Calculated properties

[r²SCAN+rVV10] Ca2SrBaTe4 in P2/m, #10: root-mean-square displacement of barium atoms along a at 298 K = 0.106 Å, rms displacement of Ba along the b axis at 298 K = 0.103 Å, root mean square atomic displacement (Ba, ∥ c, 298 K) = 0.107 Å, root-mean-square displacement of strontium atoms along a at 298 K = 0.109 Å, rms displacement of Sr along the b axis at 298 K = 0.110 Å, root mean square atomic displacement (Sr, ∥ c, 298 K) = 0.114 Å
[HSE06 with spin–orbit coupling] La3Ta2N5Se2 in I4/mmm, holes: highest power factor normalised by the relaxation time at room temperature = 4.9 ×10¹⁰ W/(m K² s), highest power factor normalised by the relaxation time at 600 K = 13 ×10¹⁰ W/(m K² s), highest power factor normalised by the relaxation time at 900 K = 28 ×10¹⁰ W/(m K² s)